Computed values

| Crystal | Functional | Remark | Bond dissociation energy at 0 K [eV] |
|---|---|---|---|
| the gas-phase dissociation SiH(OH)3 → SiH(OH)2 + OH | CCSD(T)//ωB97X-D3(BJ) | not checked against measurements | 5.84 |